CsLi₂Au₃Br₆ (space group C2/m) / DFT-r2SCAN / CBM effective mass 0.36 m_0
In₂GaTe₂Se (space group P-3m1) / SevenNet-0 (machine-learned potential) / second-order elastic constant C44 21.50 GPa / polycrystalline Poisson's ratio ν (Hill average) 0.345 / longitudinal acoustic velocity (polycrystalline average) 3.121 km s⁻¹ / S-wave velocity of the polycrystalline material 1.519 km s⁻¹ / Debye temperature from elastic constants 167.1 K
B4N2PAs (space group P3m1), at 12 GPa / DFT-r2SCAN / frequency of the lowest Γ-point optical mode (negative values denote imaginary frequencies) 137.3 cm-1
Ta₄GaC₂As (space group P-6m2) / SOGGA / DOS near EF (about ±0.2 eV) 0.317 states/eV per atom